Computed values

Crystal	Case	Functional	Remark	Si–C distance between the reacting atoms in the transition state [Å]	Al–O distance between the reacting atoms in the transition state [Å]	Si–O distance between the reacting atoms in the transition state [Å]	Al–C distance between the reacting atoms in the transition state [Å]
a-SiO2 with an OH site density of 4.1 sites/nm²	reaction O-[C4H12NSi]* + AlMe3 → O-AlMe2* + [C4H12NSi]Me (AlMe3 = trimethylaluminium) at a full inhibitor layer of bis(dimethylamino)dimethylsilane (bound by SiMe2(NMe2)2 + H* → SiC4H12N* + C2H7N; 2.1 per nm²), less one molecule per cell,, 1.45 nm² supercell	r²SCAN+rVV10	one patch of a glass that a learned potential made; the reference layer relaxed to a lower form; the slab has a lower form	2.19	1.87	2.01	2.13
amorphous Al2O3 with 7.2 OH per nm²	reaction O-[C4H12NSi]* + AlMe2(OiPr) → O-AlMe(OiPr)* + [C4H12NSi]Me (AlMe2(OiPr) = isopropoxodimethylaluminium) at a full inhibitor layer of bis(dimethylamino)dimethylsilane (bound by SiMe2(NMe2)2 + H* → SiC4H12N* + C2H7N; 1.8 per nm²), 1.11 nm² cell	r²SCAN+rVV10	one patch of a glass that a learned potential made; the slab has a lower form	2.11	1.95	1.77	2.29